Calculated properties

## tetragonal CsBr2 [#139]
HSE results
atomic volume: 48.5 Å^3/atom

## tetragonal Ga3Nb5 [#140]
BEEF-vdW results
DOS near E_F (about ±0.4 eV): 0.695 states/eV per atom

## cubic RhTlFr2F6(110) surface [#225], 6.5 Å thick film
r2SCAN+SOC results
computed energy gap: 2.27 eV

## monoclinic Mg3S2Se(010) surface [#9], 18.3 Å thick film
HSE results
mean NN distance: 2.446 Å
slab thickness between the outermost nuclei: 16.61 Å
closest atom–atom distance: 2.356 Å

## trigonal Mo4W2Nb3 [#164], vanadium-for-molybdenum substitution (next to 4 Nb and 4 W), 1-in-16 replacement
r2SCAN+SOC results
remark: doubtful: it includes the strain energy of another functional's geometry
substitutional energy: 0.11 eV

## tetragonal manganese selenide [#129], indium-for-manganese substitution (In_Mn), 1-in-16 replacement
LDA results
remark: doubtful: it includes the strain energy of another functional's geometry
substitutional energy: 1.39 eV

## tetragonal Al2AuPtLa [#129]
GGA-PBEsol results
remark: without LO-TO splitting
highest Γ-point phonon frequency: 326 cm-1

## Ti3MoNi4Si4 [Pm]
OFR2 results
DOS near E_F (about ±0.4 eV): 0.625 states/eV per atom

## YSeO3F [P21/m]
HISS results
computed energy gap: 6.29 eV

## rhombohedral AlZn3Sc4 [#166]
r²SCAN results
unit-cell edge length a: 4.728 Å
c-axis length: 23.18 Å

## tetragonal SnZr2SiTe2 [#115], tantalum-for-zirconium substitution (Ta_Zr), 1-in-8 replacement
GGA-PBEsol results
computed E_gap (HOMO-LUMO): 0.000 eV

## cubic PbSr3O4 [#221]
SevenNet-0 (machine-learned potential) results
remark: doubtful: the cell and its end members may not have kept one structure
enthalpy of mixing ΔH_mix from the Fm-3m end members SrO and PbO: -3.186 meV/atom

## monoclinic Sc3AsTe3 [#11]
GGA-PBEsol results
formation energy per atom: -1.25 eV atom⁻¹

## Sc4Sb3Se [Pmm2], neutral Sc-on-Sb antisite (site 1 of 3), 32-atom cell
HSE results
DOS near E_F (about ±0.4 eV): 0.464 states/eV per atom

## hexagonal Ni3Co(11-20) surface [#187], 6.1 Å thick film
HSEsol results
computed energy gap: 0.00 eV

## orthorhombic In2Y3Sr(110) surface [#26], 4.7 Å thick film
r²SCAN results
DOS near E_F (about ±0.2 eV): 1.050 states/eV per atom